Simulation summary

We ran r2SCAN+rVV10 on K2Pd2UTe4 in C2/m and found that its magnetisation is 0.011 T and its spin polarisation at Fermi level is 1 %.
We ran r2SCAN on cubic Ni₂PtSe₄ in Fd3̄m, #227 and found that its colour CIELAB (L*) is 79, its colour CIELAB (a*) is 5, its colour CIELAB (b*) is 7 and its colour CIELAB (C*) is 9.
When orthorhombic La₃Pt₂Zn₂Ge₄ in Immm, #71 is calculated with r2SCAN, the electrons per atom (filled shells, Zn 3d) is 9.9, the band centre from the Fermi level (filled shells, Zn 3d) is -7.69 eV, the electrons per atom (filled shells, Ge 4s) is 1.4, the band centre from the Fermi level (filled shells, Ge 4s) is -8.83 eV, the electrons per atom (filled shells, Ge 4p) is 3.2 and the band centre from the Fermi level (filled shells, Ge 4p) is -2.88 eV.
We ran r2SCAN+rVV10 on Ba4NS in C2/m (remark: elastically unstable) and found that its elastic constant (C11) is 34.6 GPa, its elastic constant (C12) is 6.3 GPa, its elastic constant (C13) is 9.7 GPa, its elastic constant (C22) is 39.8 GPa, its elastic constant (C23) is 13.9 GPa and its elastic constant (C33) is 40.0 GPa.
When monoclinic Ba₄YNp₃O₁₂ in C2/m, #12 is calculated with r2SCAN, the nearest neighbours (Np–O) is 2.10 Å, the nearest neighbours (Y–O) is 2.25 Å and the nearest neighbours (Ba–O) is 2.68 Å.
When β-Cd₃TeO₆ is calculated with r2SCAN shifted to the HSE06 gap, the refractive index at 589 nm (across c) is 2.02 and the refractive index at 589 nm (along c) is 2.01.
When orthorhombic Y₃GaSi in Cmmm, #65 is calculated with r2SCAN, the width of hyperbolic range is 0.00 eV and the mean interband ε2 from 800 to 2500 nm is 33.
When Ag3CuS2 in I41/amd is calculated with r2SCAN, the density is 6.82 g/cm³. Measurements on Ag3CuS2 (I41/amd) find a density of 6.82 g/cm³ (jalpaite).
When orthorhombic VCr₂Ge in Ama2, #40 is calculated with r2SCAN, the volume is 12.6 Å³/atom.
When triclinic BaAg₂SiSeS₃ in P1, #1 is calculated with r2SCAN, the distance to the next valence band is 1.38 eV.
When monoclinic Rb₂AuI₈ in C2/m, #12 is calculated with r2SCAN+rVV10, the energy of formation is -0.59 eV/atom.
We ran r2SCAN on W2OsB2 in Pnnm and found that its energy of formation is -0.27 eV/atom.